compound  system  method  remark  partial charge of the attacked silicon from Bader analysis [e]  Bader charge q(O) of the leaving atom [e]
HfSiO4 glass  reaction Si-O + HCl → Si-Cl + H-O of one molecule with one Si-O bond, clean amorphous host at a representative Si–O bond (1.65 Å), attacked Si environment 4 O, leaving O environment 1 Si + 2 Hf at 95° and 127° to the bond  r2SCAN+rVV10  a learned potential made the glass  3.23  -1.50
low-density amorphous SiO2  reaction Si-O + NH3 → Si-NH2 + H-O of one molecule with one Si-O bond, at a single typical bond 1.61 Å long, where the attacked silicon has 4 Si–O bonds and the leaving oxygen has 2 O–Si bonds 146° apart, ahead of the molecule's arrival  r2SCAN+rVV10  the glass is a bond-switching model  3.26  -1.64